YSc3O6 in Ia-3, No. 206
functional: GW (G₀W₀@r²SCAN)
theoretical smallest direct band-gap energy Eg,dir: 6.31 eV
spectral weight of the quasiparticle peak at the VBM: 0.77
QP weight at the CBM: 0.80
theoretical energy gap including spin-orbit interaction: 6.25 eV
theoretical lowest direct bandgap including spin-orbit interaction: 6.30 eV

Mn2CuGa4 in I4/mmm
functional: r2SCAN meta-GGA
average Bader charge of Mn: 0.32 e
average Bader charge of Cu: -0.19 e
average Bader charge of Ga: -0.12 e

Ti4Zn3In in P4/mmm, No. 123
functional: r2SCAN meta-GGA
size of the In NMR quadrupolar coupling CQ: 248 MHz
frequency of the uppermost In NQR line: 41.4 MHz

RbMn(NO2)3 in R3
functional: r²SCAN+U
Néel temperature TN: 3.3 K
mean-field transition temperature TMF: 5.3 K
paramagnetic Curie–Weiss temperature: -7.9 K
spin wave (SW) bandwidth WSW: 0.59 meV
fastest spin-wave speed: 0.28 km/s
minimum spin-wave velocity: 0.14 km/s